DFT results

r2SCAN run on Lu₂MgS₄ (space group Fd3̄m, cubic), (100) surface plane finished: surface energy γ = 0.68 J/m2
r2SCAN+rVV10 run on Zr₃O₃N₂ (space group Cmcm, orthorhombic), (100) surface plane finished: surface energy γ = 1.37 J/m2
r2SCAN run on La₃Ir₂O₁₀ (space group C2/m, monoclinic), (111) surface plane finished: surface energy γ = 0.89 J/m2
PBEsol run on HfPtSi (space group Pnma), (210) surface finished: surface energy γ = 2.02 J/m2
r2SCAN+rVV10 run on Mg2Ag5Zn5 (space group C2/m), (001) surface finished: surface energy γ = 1.24 J/m2
r2SCAN run on HfOsSb (space group F-43m), (331) surface finished: surface energy γ = 1.58 J/m2
r2SCAN run on Hf₂Ni₆Pt (space group C2/m, monoclinic), (001) surface plane, non-spin-polarized finished: surface energy γ = 2.27 J/m2
r2SCAN run on TiGeSi (space group Cmcm, orthorhombic), (151) surface plane finished: surface energy γ = 1.41 J/m2
r2SCAN run on Ba2Zn3F10 (space group C2/m), (11-1) surface finished: surface energy γ = 0.61 J/m2
r2SCAN run on TaNi₁₅Si₂₄ (space group P3m1, trigonal), (022̄1) surface plane, non-spin-polarized finished: surface energy γ = 1.61 J/m2
r2SCAN+rVV10 run on cadmium thiogallate (CdGa₂S₄), (100) surface plane finished: surface energy γ = 0.73 J/m2
r2SCAN run on CaFe₃O₅ (space group Cmcm, orthorhombic), (130) surface plane finished: surface energy γ = 0.82 J/m2
r2SCAN run on AgHg₂BS₄ (space group Pmn2₁, orthorhombic), (120) surface plane finished: surface energy γ = 0.21 J/m2
r2SCAN+rVV10 run on Zr₃N₂ (space group R3̄c, rhombohedral), (112̄3) surface plane finished: surface energy γ = 2.22 J/m2
r2SCAN run on Y₃Sn₄ (space group Cmcm, orthorhombic), (114) surface plane finished: surface energy γ = 0.86 J/m2
r2SCAN run on Cu2MgSnTe4 (space group I-4), (211) surface finished: surface energy γ = 0.40 J/m2
r2SCAN+rVV10 run on AuSb (space group Fm3̄m, cubic), (210) surface plane finished: surface energy γ = 0.77 J/m2
r2SCAN run on Zr₄SiC₂ (space group Cmcm, orthorhombic), (001) surface plane finished: surface energy γ = 2.04 J/m2
r2SCAN run on Ta₂NbB₂ (space group P4/mbm, tetragonal), (110) surface plane finished: surface energy γ = 3.45 J/m2
r2SCAN run on SrBe₂N₂ (space group I4/mcm, tetragonal), (001) surface plane (remark: may be polar) finished: surface energy γ = 1.88 J/m2
r2SCAN run on mercury(II) molybdate (space group I4₁/a, tetragonal), (123) surface plane finished: surface energy γ = 0.39 J/m2
r2SCAN+rVV10 run on CeAgZnAs₂ (space group P3m1, trigonal), (0001) surface plane (remark: may be polar) finished: surface energy γ = 0.76 J/m2
LDA run on Ca2Al7 (space group R-3m), (01-12) surface finished: surface energy γ = 0.99 J/m2
r2SCAN run on D022-Mn₃Ge, (001) surface plane finished: surface energy γ = 1.51 J/m2